VPb3 (space group Pm-3n) was studied in GGA-PBEsol (remark: doubtful), where its largest spin moment on one atom equals 2.669 μB.